Calculated properties

Calculations on Y on Al's site next to a vacancy of N in wurtzite AlN (P63mc) (charge -2, spin 1/2, about Cs symmetry, nucleus: Al with 3 N at 1.93 to 1.99 Å, 2.84 Å from the atom with the most spin, mean of 2 alike) with r2SCAN on HSE06 geometries yield an e²qQ/h of ²⁷Al of -7.01 MHz and an integrated spin magnetization in the atom's Voronoi volume of 0.171 electrons.